Simulation summary

Within transition-state theory on rev-vdW-DF2//r2SCAN+rVV10, tetrakis(dimethylamido)hafnium adsorbed on a full inhibitor layer of hexamethyldisilazane (bound by SiMe3(NHSiMe3) → Si2C6H18N* + ½ H2; 1.9 per nm²) on bare Ru(0001) (1.57 nm² cell, gas at 10 Pa) (remark: not checked against measurements; with estimated vibrations) is found to have a log10 of the equilibrium fractional coverage by the intact molecule, ignoring reactions (250 °C) of -11.0.